Calculated properties

## m-HfO2, Ca incorporated on the Hf sublattice (Ca(Hf)), N↑ − N↓ equivalent to 1 μB at q = -1 and 0 μB at q = -2
HISS + one-dimensional multiphonon theory with HSE06 coupling results
remark: one charge is never the lowest (negative U); the host also self-traps holes; from an extrapolated curve; near or past the s-wave limit, so it only shows fast capture; such values missed their lab check badly, and real capture can be far faster
direct multiphonon hole capture cross-section at room temperature, charge state -2: 3.5e-12 cm²

## β-Si3N4, Au interstitial (Au(i)), N↑ − N↓ equivalent to 1 μB at q = -2 and 0 μB at q = -3
DD-r2SCAN + one-dimensional multiphonon theory with HSE06 coupling results
remark: one charge is never the lowest (negative U); the repulsion is overstated; depends on where the coupling is taken; such values missed their lab check badly, and real capture can be far faster
direct multiphonon electron capture cross-section at room temperature, charge state -2: 1.5e-19 cm²